DFT results

r2SCAN, static, by perturbation theory run on BiHfO6V [P21212] finished: powder-averaged static SHG coefficient = 5.03 pm/V, maximum static SHG coefficient for parallel polarizations = 6.87 pm/V
r2SCAN, static, by perturbation theory run on beta-BeH2O2 finished: powder-averaged static SHG coefficient = 0.02 pm/V, maximum static SHG coefficient for parallel polarizations = 0.02 pm/V